Computed values

Crystal; Symmetry; Case; Theory; Remark; Result
gas-phase ligand-exchange reaction SiCl(CH3)3 + Si2H6 → SiH(CH3)3 + SiH3SiH2Cl; -; -; CCSD(T)//ωB97X-D3(BJ); not checked against measurements; enthalpy change of the reaction at 298 K 29.1 kJ/mol
gaseous GeHI3; -; name: triiodogermane; ωB97M-V//ωB97X-D3(BJ); "not checked against measurements; probably a little low, as the bonds to iodine come out too short"; "EA_v 1.07 eV; vertical detachment energy (VDE) of the anion 2.91 eV"
OH-covered 4H-SiC(0001) (one OH on each outermost Si); -; etch step (*C)3Si(OH) + HF(g) + H2O(g) → (*C)3SiF + H2O(g) + H2O(g) (HF replacing OH, with H2O as the proton's relay), 0.98 nm² cell; r²SCAN+rVV10; on the hexagonally stacked one of this polytype's two terraces; Si–F distance of the newly created bond at the product geometry 1.61 Å
low-density amorphous InGaZnO4 (4.75 g/cm³); -; 24 Ga atoms, defect-free, quenched sample 4; HSE06 on r²SCAN geometries; "such values missed their lab check; a learned potential made the glass"; "avg. ⁷¹Ga QCC magnitude (C_Q, all sites) 19.5 MHz; average magnitude of C_Q(⁷¹Ga) for the 22 Ga atoms bonded to 4 O 20.0 MHz"
N-transfer step from adsorbed NH2N to the W(110) surface, NH2N* → NH2* + N*; -; -; optB88-vdW//rev-vdW-DF2; the same calculation in rev-vdW-DF2 missed its lab check; reaction barrier measured from the adsorbed reactant 0.41 eV
alpha-quartz germanium(IV) oxide; #152; germanium-site aluminum, charge -1, atom: Ge with 4 O at 1.71 to 1.77 Å, 3.1 Å from the defect; HSE06 ΔSCF on r²SCAN geometries; such values missed their lab check; change in germanium 2p binding energy from its perfect-crystal value -0.95 eV
ZrSi; Cmcm; randomly placed Si atoms on Zr sites, 6.2 per 100 lattice sites, or 12% of the Zr sites; r²SCAN on PBEsol geometries; "many defects may have changed form on relaxing; not fully relaxed"; density of states at the Fermi level 0.35 states/(eV atom)
gaseous RhBr(CO)3; -; name: bromotricarbonylrhodium; ωB97M-V without VV10//ωB97X-D3(BJ); -; magnitude of the dipole moment 3.40 D
gaseous Pt(PF3)3⁺; -; doublet, cation of: tris(trifluorophosphine)platinum; ωB97X-D3(BJ); -; ZPE 0.902 eV
amorphous Al2O3 with 7.2 OH per nm²; -; Mo atom (bonded to 4 N) of intact adsorbed Mo(NMe2)4, coverage 0.90 per nm²; r²SCAN ΔSCF on r²SCAN+rVV10 geometries; "its lab check passed, but had no case like this; one small patch, and a learned potential made the glass; the surface is metastable, as it has a lower form; its calibration, in a metal, may not carry over; at best metastable, as a reacted form is lower; less sure for a transition metal in a compound"; Mo 3d5/2 XPS peak position on a binding-energy scale zeroed at the adsorbate-free surface's vacuum level and calibrated with one measured line 234.38 eV
Si3N4; -; recoiling N atom, β-Si3N4 structure, off the threefold axes, bonded to 3 Si, 182-atom cell at 0 K, kicked about 3° off the line of one of its bonds, away from that neighbour, 54° from pointing at a bonded neighbour, 93° from the c axis, on a line that passes 0.2 Å from the N atom 4.2 Å ahead, one trajectory after a recoil of 20.6 eV; r²SCAN molecular dynamics; -; "primary knock-on atom (PKA) kinetic energy Ek at a simulation time of 25.78 fs 1.54 eV; primary knock-on atom (PKA) kinetic energy Ek at a simulation time of 38.85 fs 2.20 eV; primary knock-on atom (PKA) kinetic energy Ek at a simulation time of 59.57 fs 0.25 eV; primary knock-on atom (PKA) kinetic energy Ek at a simulation time of 87.08 fs 0.21 eV; primary knock-on atom (PKA) kinetic energy Ek at a simulation time of 132.52 fs 0.16 eV; primary knock-on atom (PKA) kinetic energy Ek at a simulation time of 195.56 fs 0.03 eV"
H-capped 4H-SiC(11-20); -; neutral Sn atom on Si's site, 1.07 nm² cell; RPBE//r²SCAN+rVV10; r2SCAN+rVV10 missed its lab check; "segregation energy from the fifth atomic layer to the top atomic layer (negative if favourable) -0.81 eV; segregation energy from the fifth atomic layer to the second atomic layer (negative if favourable) -0.22 eV; segregation energy from the fifth atomic layer to the third atomic layer (negative if favourable) -0.06 eV; segregation energy from the fifth atomic layer to the fourth atomic layer (negative if favourable) 0.00 eV"
adsorbate-free Si(001)-(2×1); -; reaction AsH2C(CH3)3(g) → AsHC(CH3)3* + H* (dissociative adsorption) at neighbouring atoms of two dimers in one row (bare Ge and bare Ge), 2.36 nm² cell; rev-vdW-DF2//r²SCAN+rVV10; not checked against measurements; adsorption energy before reaction, E(adsorbed) − E(separated) -1.14 eV
surface reaction Ir(CH2CHCH2)(CO)3* + O* ⟶ Ir(CH2CHCH2)(CO)2* + CO2* on the Ir(111) slab; -; -; optB88-vdW//rev-vdW-DF2; "the same calculation in rev-vdW-DF2 missed its lab check; a bond is so stretched that an adsorbate may be little more than its pieces; a ligand is bound by another atom than usual; a lower path, on which other bonds change too, may exist; only an estimate, as no saddle converged; further bonds break past the saddle"; Ea relative to separately adsorbed reactants 1.09 eV
regular Al–O bond near the a-Al2O3/bixbyite In2O3(001) interface; -; 2.0 Å into the amorphous Al2O3 from interface 2, total charge 0, reaction: Al-O + H2 → Al-H + H-O; r2SCAN meta-GGA; "one path at one site in one model; may include a change elsewhere in the stack; an end point may not be fully relaxed; not checked against measurements"; barrier height for the reverse reaction 0.58 eV
ordered Hf0.5Zr0.5O2; #65; interstitial tantalum; r²SCAN with HSE06 band edges; "a lower state may be missing; a further charge may be stable"; maximum stable charge state 5 e
α-cristobalite SiO2(101) at a single-silanol coverage of 4.9 groups/nm²; -; etch step (*O)3Si(OH) + H3PO4(g) → (*O)2Si(OH)(OPO(OH)2) + *OH (H3PO4 breaking the Si-O back bond), 1.63 nm² cell; transition-state theory on RPBE//r²SCAN+rVV10; r2SCAN+rVV10 missed its lab check on barriers; "log10(r/s⁻¹) for barrier crossing per vacant site from the gas at 1 Torr and 250 °C -12.0; log10(r/s⁻¹) for barrier crossing per vacant site from the gas at 1 Torr and 600 °C -7.4; log10 of the rate constant in s⁻¹ for reaction from the adsorbed state at 25 °C -17.0; log10 of the rate constant in s⁻¹ for reaction from the adsorbed state at 250 °C -4.5; log10 of the rate constant in s⁻¹ for reaction from the adsorbed state at 600 °C 2.2"
cation-deficient wurtzite GaN with 2.08% of cation sites vacant to compensate Ge on 6.25% of cation sites; -; stress-free, one quasi-random Ga44Ge3N48 cell, uniform polarization reversal through the layered hexagonal structure; r2SCAN meta-GGA; not checked against measurements; "ferroelectric switching barrier 457.2 meV per formula unit; reaction energy of polarization switching, E_final − E_initial, without dopant rearrangement -0.1 meV per formula unit; spontaneous polarization Ps (half the switched charge along c) 134.1 μC/cm²"
gas-phase ion-pair formation e⁻ + iPr-fmd → (CH3)2CHNCHN⁻ + iPr⁺ + e⁻; -; parent molecule: the neutral radical of the N,N'-diisopropylformamidinato ligand; r²SCAN-D4//ωB97X-D3(BJ); not checked against measurements; thermochemical threshold Eth(0 K) 8.52 eV
ZrB2; P6/mmm; AlB2-type structure, in shear on (10-10) along [0001], other stresses relaxed; r2SCAN meta-GGA; past the peak, where the crystal may have given way; separation of the zirconium–boron neighbours most extended by the load when sheared to 27.6% strain 2.796 Å
Nb2C; Pnma; r2SCAN structure, axes b < c < a; LAK; -; Sharvin conductance per unit area through the (111) plane 0.198 ×10¹⁵ S/m²
gaseous HfF; -; name: hafnium monofluoride; r²SCAN-D4//ωB97X-D3(BJ); not checked against measurements; "IE_v 7.11 eV; IE_ad 7.02 eV; EA_v 0.36 eV"
incoming H atom adsorbed on Ru(0001) with 5.9 C2H5 per nm² already on the surface; -; 1.02 nm² cell; rev-vdW-DF2; this method missed its lab check on clean surfaces; "formation energy relative to H2(g) -0.58 eV; weakening of adsorption relative to the clean surface (positive if weaker) 0.04 eV"
Pca2_1 HfO2:W with 12.5% W and 6.25% charge-compensating vacancies, both on the cation sublattice; -; stress-free, one quasi-random Hf26W4O64 cell; DFT-LDA; -; "average clamped static dielectric constant 23.6; low-frequency dielectric constant along [100], the long axis, at constant strain 20.4; clamped static relative permittivity along b 24.9; εc at fixed strain (static, polar axis) 25.6"
Rh(111) with adsorbed CH3CCHC; -; -; r²SCAN+rVV10//rev-vdW-DF2; "the same calculation in rev-vdW-DF2 missed its lab check; the slab's lower magnetic state isn't used"; formation energy relative to CH4(g) and H2(g) 3.82 eV
clean Mo(110); -; "surface Mo atom (bonded to H and 10 Mo, and to Al of the adsorbate; 0.1 Å above the adsorbate-free surface's top heavy atom) beside reacted AlHMe2 (split into CH3Al (on Mo), H (on Mo) and CH3 (on Mo)), coverage 0.89 per nm²"; RPBE ΔSCF on r²SCAN+rVV10 geometries; "its lab check passed, but had no case like this; other products may be lower"; "binding energy of the Mo 3d5/2 photoemission line (zero at the Fermi level, calibrated using one measured line) 227.73 eV; binding energy offset of the molybdenum 3d5/2 photoemission peak from the substrate's own peak -0.17 eV"
second transition state (TS2) on the pathway in which HF2⁻ attacks Si(OH)3-OSiH3 (a cluster representing SiO2) in water and breaks its Si–O bond; -; "4 further explicit waters, etchant at 1 mol/L, associative path; at this point: Si-O breaks and H transfer"; B3LYP-D4/C-PCM; -; "internuclear distance of the scissile Si–O bond to the leaving group 2.171 Å; magnitude of the unstable-mode frequency 154 cm⁻¹"
Ni(PF3)4* → Ni(PF3)3* + PF3* on Ni-terminated δ-Ni2Si(100) (b < a < c); -; -; harmonic transition-state theory on rev-vdW-DF2; "this method missed its lab check on barriers; the barrier may be too low, as DFT didn't follow the whole path; no saddle, as the path falls straight to the products; a reactant or product has no intact minimum"; "log10 k_fwd (s⁻¹) at 200 °C 11.7; log10 k_fwd (s⁻¹) at 300 °C 11.6; log10 k_fwd (s⁻¹) at 400 °C 11.5; log10 of the reactive sticking coefficient at 300 °C -1.7"
isolated system of one neutral aluminum atom and one neutral krypton atom; -; lowest electronic state found, relative to the separate atoms; scalar-relativistic r²SCAN; not checked against measurements; "pair interaction energy at an interatomic distance of 0.5 Å 978.9 eV; pair interaction energy at an interatomic distance of 0.6 Å 563.0 eV; pair interaction energy at an interatomic distance of 0.7 Å 333.3 eV; pair interaction energy at an interatomic distance of 0.8 Å 210.5 eV; pair interaction energy at an interatomic distance of 0.9 Å 141.0 eV; pair interaction energy at an interatomic distance of 1 Å 97.93 eV"
SiMe3(NHSiMe3) adsorbed on bare monoclinic HfO2(-111); -; coverage 0.76 per nm², intact; r²SCAN+rVV10; at best metastable, as a reacted form is lower in r2SCAN+rVV10; "shortest bond length between an N atom of the adsorbate and an Hf atom of the surface 2.51 Å; largest Si-N bond length change upon adsorption 0.069 Å; largest N-H bond length change upon adsorption 0.021 Å"
surface reaction Si3H8* + Br* → SiH3SiH2SiH2* + HBr* on the Si-terminated NbSi2(10-12) surface; -; -; r²SCAN+rVV10//rev-vdW-DF2; not checked against measurements; reaction energy with each species adsorbed separately 1.05 eV
HF on Si-terminated TaSi2(10-12); -; -; rev-vdW-DF2; -; intramolecular F–H bond length of the adsorbed species 0.95 Å